DFT results

4H-SiC [P63mc], P on Si's site next to a vacancy of Si, 4H polytype, charge 0, spin 3/2, on the hexagonal site of Si and the quasi-cubic site of Si, about Cs symmetry, nucleus: Si with 4 C at 1.83 to 1.92 Å, 4.92 Å from the atom with the most spin, mean of 2 alike / r2SCAN on HSE06 geometries (remark: the isotropic part lacks core polarization) / ²⁹Si isotropic hyperfine coupling constant 9.34 MHz / ²⁹Si dipolar hyperfine coupling T (A∥ = a<sub>iso</sub> + 2T) 0.15 MHz
diamond cubic elemental silicon, As<sub>i</sub>, charge 0, spin 1/2, about Cs symmetry, nucleus: Si with 4 Si at 2.36 Å, 5.29 Å from the atom with the most spin, mean of 2 alike / PBEsol on HSE06 geometries (remark: the isotropic part lacks core polarization) / ²⁹Si isotropic hyperfine coupling constant -15.6 MHz / ²⁹Si dipolar hyperfine coupling T (A∥ = a<sub>iso</sub> + 2T) -0.76 MHz
low quartz (silicon(IV) oxide), Ir<sub>Si</sub>, charge +2, spin 1/2, about C2 symmetry, nucleus: Si with 4 O at 1.58 to 1.74 Å, 3.23 Å from the atom with the most spin, mean of 2 alike / r2SCAN on HSE06 geometries (remark: the isotropic part lacks core polarization) / ²⁹Si isotropic hyperfine coupling constant 1.75 MHz / ²⁹Si dipolar hyperfine coupling T (A∥ = a<sub>iso</sub> + 2T) -0.42 MHz
zincblende SiGe [F-43m], Fe<sub>i</sub>, an ordered alloy, charge +1, spin 3/2, about C3v symmetry, nucleus: Si with 4 Ge at 2.40 Å, 4.58 Å from the atom with the most spin, mean of 6 alike / DD-PBE0 on HSE06 geometries (remark: the isotropic part lacks core polarization) / ²⁹Si isotropic hyperfine coupling constant -1.67 MHz / ²⁹Si dipolar hyperfine coupling T (A∥ = a<sub>iso</sub> + 2T) -0.35 MHz
beta-trisilicon tetranitride, V<sub>N</sub>-V<sub>Si</sub>, charge 0, spin 1/2, on the N site with 3 Si at a mean 1.73 Å, about Cs symmetry, nucleus: Si with 4 N at 1.71 to 1.75 Å, 1.71 Å from the atom with the most spin, mean of 2 alike / r2SCAN on HSE06 geometries (remark: the isotropic part lacks core polarization) / ²⁹Si isotropic hyperfine coupling constant 27.9 MHz / ²⁹Si dipolar hyperfine coupling T (A∥ = a<sub>iso</sub> + 2T) -1.36 MHz